DFT results

ordered Na0.5Li0.5GaTe2 (No. 82)
functional: LDA
hole effective mass mh* harmonically averaged over directions: 0.376 m₀

SrSnS2 (No. 11)
functional: PBEsol
hole effective mass mh* harmonically averaged over directions: 0.181 m₀
arithmetic mean of the Voigt and Reuss shear moduli: 24.33 GPa
aggregate Young's modulus Y (VRH): 62.14 GPa
polycrystalline Poisson's ratio ν (Hill average): 0.277
longitudinal wave velocity of the polycrystalline aggregate: 4.242 km/s

Hf3S5Te (No. 146)
functional: r2SCAN+D3(BJ)
hole effective mass mh* harmonically averaged over directions: 0.378 m₀
maximum zone-centre phonon frequency ω_max of the modelled cell: 318.7 cm-1

CdSn2ZnO4 (Pm)
functional: LDA
hole effective mass mh* harmonically averaged over directions: 0.609 m₀
arithmetic mean of the Voigt and Reuss shear moduli: 32.45 GPa
aggregate Young's modulus Y (VRH): 84.21 GPa
polycrystalline Poisson's ratio ν (Hill average): 0.297
longitudinal wave velocity of the polycrystalline aggregate: 4.095 km/s
aggregate shear-wave velocity VS: 2.199 km/s

CaPb2TeO6 (No. 12)
functional: PBEsol
hole effective mass mh* harmonically averaged over directions: 1.709 m₀

Sc2InAlN4 (C2/m)
functional: PBEsol
hole effective mass mh* harmonically averaged over directions: 0.686 m₀
arithmetic mean of the Voigt and Reuss shear moduli: 129.0 GPa
aggregate Young's modulus Y (VRH): 320.8 GPa
polycrystalline Poisson's ratio ν (Hill average): 0.244
longitudinal wave velocity of the polycrystalline aggregate: 8.316 km/s

Zr2PtS6 (No. 164)
functional: rVV10
hole effective mass mh* harmonically averaged over directions: 0.838 m₀
arithmetic mean of the Voigt and Reuss shear moduli: 27.73 GPa
aggregate Young's modulus Y (VRH): 68.60 GPa
c11: 146.9 GPa
c12: 34.56 GPa

Li2BaGeO4 (No. 121)
functional: r2SCAN
remark: doubtful
hole effective mass mh* harmonically averaged over directions: 1.240 m₀

MgSbAs (No. 33)
functional: LDA
hole effective mass mh* harmonically averaged over directions: 0.450 m₀

Na3TaS2Se2 (No. 42)
functional: LDA
hole effective mass mh* harmonically averaged over directions: 0.666 m₀

Li4AuI2Cl (P2/m)
functional: PBEsol
remark: doubtful
hole effective mass mh* harmonically averaged over directions: 0.358 m₀

BaGe2Br6 (C2/m)
functional: rVV10
remark: doubtful
hole effective mass mh* harmonically averaged over directions: 1.376 m₀